{"compound": "Rh2O3", "space_group": "R-3c", "system": "temperature: 300, grain: 20", "method": "Boltzmann equation in r2SCAN", "orientation-averaged phonon thermal conductivity at room temperature from r²SCAN Boltzmann transport calculations [W m⁻¹ K⁻¹]": 66.11, "lattice contribution to the thermal conductivity along the least conducting axis at room temperature, calculated by solving the BTE with the r²SCAN functional [W m⁻¹ K⁻¹]": 65.62, "κph anisotropy ratio (max/min, 300 K, r2SCAN-BTE)": 1.02, "mean relative phonon linewidth at room temperature (BTE, r2SCAN) [%]": 0.40, "wave-like tunneling fraction of the lattice thermal conductivity at room temperature from the Boltzmann transport equation with r2SCAN [%]": 0.00, "average lattice thermal conductivity at room temperature for a grain size of 20 nm (r2SCAN) [W m⁻¹ K⁻¹]": 10.92}
{"compound": "Cu2SnSe2S", "space_group": "Cc, No. 9", "system": "temperature: 300", "method": "Boltzmann equation in r2SCAN", "remark": "without scattering by electrons", "orientation-averaged phonon thermal conductivity at room temperature from r²SCAN Boltzmann transport calculations [W m⁻¹ K⁻¹]": 3.62, "κ_lat along the lowest-conductivity axis (T = 300 K, r²SCAN) [W m⁻¹ K⁻¹]": 3.32, "κL,max/κL,min (r2SCAN, 300 K)": 1.22}
{"compound": "Ga2GeTe", "space_group": "I-42d, No. 122", "system": "temperature: 300", "method": "Boltzmann equation in r2SCAN+rVV10", "orientation-averaged phonon thermal conductivity at room temperature from r²SCAN Boltzmann transport calculations [W m⁻¹ K⁻¹]": 10.56, "lattice contribution to the thermal conductivity along the least conducting axis at room temperature, calculated by solving the BTE with the r²SCAN functional [W m⁻¹ K⁻¹]": 9.55, "κph anisotropy ratio (max/min, 300 K, r2SCAN-BTE)": 1.16, "mean relative phonon linewidth at room temperature (BTE, r2SCAN) [%]": 0.90, "wave-like tunneling fraction of the lattice thermal conductivity at room temperature from the Boltzmann transport equation with r2SCAN [%]": 1.00}
{"compound": "CuCd2GaTe4", "space_group": "I-4, No. 82", "system": "temperature: 300", "method": "Boltzmann equation in r2SCAN+rVV10", "orientation-averaged phonon thermal conductivity at room temperature from r²SCAN Boltzmann transport calculations [W m⁻¹ K⁻¹]": 4.77, "lattice contribution to the thermal conductivity along the least conducting axis at room temperature, calculated by solving the BTE with the r²SCAN functional [W m⁻¹ K⁻¹]": 4.45, "κph anisotropy ratio (max/min, 300 K, r2SCAN-BTE)": 1.11, "mean relative phonon linewidth at room temperature (BTE, r2SCAN) [%]": 1.77, "wave-like tunneling fraction of the lattice thermal conductivity at room temperature from the Boltzmann transport equation with r2SCAN [%]": 2.06}
{"compound": "Sn2Te5", "space_group": "C2/m, No. 12", "system": "temperature: 300", "method": "Boltzmann equation in r2SCAN", "remark": "without scattering by electrons", "orientation-averaged phonon thermal conductivity at room temperature from r²SCAN Boltzmann transport calculations [W m⁻¹ K⁻¹]": 0.82, "κ_lat along the lowest-conductivity axis (T = 300 K, r²SCAN) [W m⁻¹ K⁻¹]": 0.55, "κL,max/κL,min (r2SCAN, 300 K)": 2.04}
{"compound": "Ga4GeSb2Te", "space_group": "I-4", "system": "temperature: 300", "method": "Boltzmann equation in r2SCAN", "orientation-averaged phonon thermal conductivity at room temperature from r²SCAN Boltzmann transport calculations [W m⁻¹ K⁻¹]": 13.27, "κ_lat along the lowest-conductivity axis (T = 300 K, r²SCAN) [W m⁻¹ K⁻¹]": 11.89, "κL,max/κL,min (r2SCAN, 300 K)": 1.17, "r2SCAN average phonon linewidth-to-frequency ratio at room temperature [%]": 0.7, "wave-like tunneling fraction of the lattice thermal conductivity at room temperature from the Boltzmann transport equation with r2SCAN [%]": 0.64}
{"compound": "MgPdTe", "space_group": "F-43m, No. 216", "system": "temperature: 300", "method": "Boltzmann equation in r2SCAN", "remark": "without scattering by electrons; metallic, and in good metals electrons carry most of the heat; the lattice part leaves out scattering by electrons, so may be too high", "orientation-averaged phonon thermal conductivity at room temperature from r²SCAN Boltzmann transport calculations [W m⁻¹ K⁻¹]": 4.79, "lattice contribution to the thermal conductivity along the least conducting axis at room temperature, calculated by solving the BTE with the r²SCAN functional [W m⁻¹ K⁻¹]": 4.79, "κph anisotropy ratio (max/min, 300 K, r2SCAN-BTE)": 1.00}
{"compound": "Mg3ZnTe4", "space_group": "P-43m, No. 215", "system": "temperature: 300, grain: 1000", "method": "Boltzmann equation in r2SCAN+rVV10", "orientation-averaged phonon thermal conductivity at room temperature from r²SCAN Boltzmann transport calculations [W m⁻¹ K⁻¹]": 11.03, "lattice contribution to the thermal conductivity along the least conducting axis at room temperature, calculated by solving the BTE with the r²SCAN functional [W m⁻¹ K⁻¹]": 11.03, "κph anisotropy ratio (max/min, 300 K, r2SCAN-BTE)": 1.00, "mean relative phonon linewidth at room temperature (BTE, r2SCAN) [%]": 0.96, "wave-like tunneling fraction of the lattice thermal conductivity at room temperature from the Boltzmann transport equation with r2SCAN [%]": 1.48, "κl,avg at room temperature and grain size d = 1000 nm from r²SCAN Boltzmann transport calculations [W m⁻¹ K⁻¹]": 8.51}